{"formula": "ZrMn6Sn6", "sg": "P6/mmm", "case": "(10-10) surface, ending in half a plane of Sn over 4 Mn", "xc": "r2SCAN", "work function [eV]": 4.2}
{"formula": "monoclinic bismuth scandium sulfide BiScS3", "sg": "P2_1/m", "case": "iron substituting for scandium (FeSc), in the growth that favours it most", "xc": "r2SCAN+rVV10 with HSE06 band edges", "formation energy with Fermi level in mid gap [eV]": 0.68}
{"formula": "rhombohedral Al1 B2 Ga1 O6(10-11) surface", "sg": "R-3", "case": "terminated by half a layer of Ga, with O beneath", "xc": "r2SCAN", "filled surface states above valence top [eV]": 1.41, "empty surface states below conduction bottom [eV]": 0.50, "tensile surface stress averaged over directions [N/m]": 2.3}
{"formula": "Na3As-type sodium phosphide(10-11) surface", "case": "Na-terminated, with 2 Na beneath, from the bulk band edges", "xc": "HSE06", "ionization potential [eV]": 2.8}
{"formula": "orthorhombic potassium thallium bromide KTlBr4(010) surface", "sg": "Pnna", "case": "terminated by half a layer of K, with Br beneath", "xc": "r2SCAN+rVV10", "surface energy [J/m²]": 0.2}
{"formula": "ordered ferroelectric Hf0.5Zr0.5O2", "sg": "Pc", "case": "W_i diffusion, q=+2", "xc": "HSE06", "migration barrier (along [0 0 1]) [eV]": 3.04}
{"formula": "zircon-type ZrSiO4", "case": "vacancy-hydrogen pair (v_Si–H_i)", "xc": "HSE06", "remark": "the host may rearrange around v_Si–H_i(0)", "net spin moment (charge 0) [μB]": 1}
{"formula": "rhombohedral perovskite lanthanum aluminate", "case": "missing oxygen atom (VO)", "xc": "HSE06", "remark": "further charges may be stable", "transition level above valence band (+2/+1) [eV]": 3.55, "transition level below conduction band (+2/+1) [eV]": 1.89, "transition level above valence band (+1/0) [eV]": 3.93, "transition level below conduction band (+1/0) [eV]": 1.50}